{"compound": "PbCd2Se3", "space_group": "Imm2", "method": "SevenNet-l3i5 (machine-learned potential)", "isotropic shear modulus μ (Hill approximation) [GPa]": 4.67, "Young's modulus E in the Hill approximation [GPa]": 13.47, "VRH Poisson's ratio": 0.443, "longitudinal wave velocity of the polycrystalline aggregate [km/s]": 2.859, "S-wave velocity of the polycrystalline material [km/s]": 0.918, "elastic Debye temperature θ_D [K]": 96.60}
{"compound": "Na₂Hg₂CTe", "space_group": "P-6m2", "method": "vdW-DF-cx", "remark": "doubtful: it relaxed to a cell whose proportions differ from the given one's by over 8%", "D(E) averaged from about 0.2 eV below to about 0.2 eV above E_F [states/eV per atom]": 0.404}
{"compound": "Na6SbBi", "space_group": "P-6m2", "system": "-0.5% uniaxial strain along [1-100]", "method": "PET-MAD-S 1.6 (machine-learned potential)", "lowest Γ-point phonon frequency excluding acoustic modes (imaginary reported as negative) [1/cm]": 36.32}
{"compound": "TbCo₂Ga₃", "space_group": "Cmcm", "method": "DFT (PBE)", "volume [Å³/atom]": 15.9}
{"compound": "WMoCo6", "space_group": "P-6m2", "system": "at 20 GPa", "method": "LAK", "remark": "doubtful", "D(E) averaged from about 0.2 eV below to about 0.2 eV above E_F [states/eV per atom]": 0.472, "spin polarisation in the vicinity of the Fermi level [%]": 28.17, "largest single-site spin moment (m_max) [μ_B]": 0.963}
{"compound": "Al3CuS3Te2", "space_group": "P-62m", "method": "DFT (PBE)", "density [g/cm³]": 3.217, "⟨d_NN⟩ [Å]": 2.343, "unit-cell edge length a [Å]": 8.815, "cell length c [Å]": 3.803, "mean distance between the aluminum site and the 2 closest atoms [Å]": 2.263}
{"compound": "ordered Al₀.₂₅In₀.₇₅As", "space_group": "P-43m", "system": "+1.5% shear strain between [110] and [001]", "method": "SevenNet-0 (machine-learned potential)", "total energy per atom referenced to zero strain [meV atom⁻¹]": 0.481, "τ_shear [GPa]": 0.369}
{"compound": "Pd₄FePt₃", "space_group": "I4/mmm", "method": "EAM (force field)", "isotropic shear modulus μ (Hill approximation) [GPa]": 68.53, "Young's modulus E in the Hill approximation [GPa]": 188.7, "elastic stiffness constant C11 [GPa]": 362.8, "elastic stiffness constant C12 [GPa]": 172.4, "elastic stiffness constant C13 [GPa]": 227.3, "elastic stiffness constant C33 [GPa]": 312.5}